We ran r2SCAN-D4//ωB97X-D3(BJ) on gaseous CoCp(OH2) (name: aqua(cyclopentadienyl)cobalt) (remark: not checked against measurements; this method's vertical and adiabatic electronic energies are in an impossible order, so at least one is poor) and found that its adiabatic electron affinity (anion optimises to a rearranged structure) is 1.73 eV and its VDE (rearranged anion) is 1.38 eV. When gaseous TiO (name: titanium monoxide) is calculated with ωB97M-V//ωB97X-D3(BJ), the adiabatic electron affinity (AEA) is 1.22 eV. We ran PBE0-D3(BJ)//ωB97X-D3(BJ) on gaseous Co(MeCp)(C4H6) (name: (butadiene)(methylcyclopentadienyl)cobalt) (remark: not checked against measurements; the double hybrid and the other functionals disagree; a ground state's spin is unsure) and found that its adiabatic electron affinity (anion optimises to a rearranged structure) is 0.19 eV. When gaseous Ti(NMe2)2(O2CH) (name: bis(dimethylamido)(formato)titanium) is calculated with ωB97M-V//ωB97X-D3(BJ) (remark: not checked against measurements; a ground state's spin is unsure), the adiabatic electron affinity (AEA) is 0.20 eV. When gaseous AlH(AsH3) (name: (arsine)hydridoaluminium) is calculated with PBE0-D3(BJ)//ωB97X-D3(BJ) (remark: not checked against measurements; the neutral has a lower form; this method's vertical and adiabatic electronic energies are in an impossible order, so at least one is poor), the adiabatic electron affinity (anion optimises to a rearranged structure) is 2.25 eV. We ran ωB97M-V//ωB97X-D3(BJ) on gaseous AsCl(NiPr2) (name: chloro(diisopropylamido)arsenic) (remark: not checked against measurements) and found that its adiabatic electron affinity (AEA) is 1.50 eV.